DFT results

When tetragonal Ca4YSe5 [No. 139] is calculated with r²SCAN, the magnetic moment per atom is 0.00 Bohr magnetons per atom. When orthorhombic SrGd2O4 [No. 62] is calculated with derived from displacements and Berry phases for the dielectric response (r²SCAN), the lowest IR-active phonon frequency is 53 cm⁻¹.